First-principles data

With HSE06, we obtain for the point defect Pt_i in FeSi-type RuSi (remark: this charge state isn't settled) a r_min(Pt–Si), charge state q = +3 of 2.18 Å.